DFT-r2SCAN run on beta-yttrium fluoride, H dopant on a F site, site 8d, coordination Y ×3, F ×8, d_avg = 2.55 Å finished: number of unpaired electrons in the +2 charge state = 0.0, number of unpaired electrons in the 0 charge state = 0.0, number of unpaired electrons in the -1 charge state = 1, number of unpaired electrons in the -2 charge state = 0.0, number of unpaired electrons in the -3 charge state = 1, number of unpaired electrons in the -4 charge state = 0.0
LAK on r2SCAN geometries run on non-crystalline In-Zn oxide of metal composition In:Zn = 5:1, In atom (bonded to 6 O; 3.76 Å from the defect) at an O vacancy (charge +2; the missing O was bonded to 3 In; nearest metals In at 2.1 Å, In at 2.1 Å, In at 2.7 Å, Zn at 3.0 Å and In at 3.8 Å) (remark: such values missed their lab check, which had only other elements; a learned potential made the glass) finished: ¹¹⁵In nuclear quadrupole coupling constant (C_Q) = 337 MHz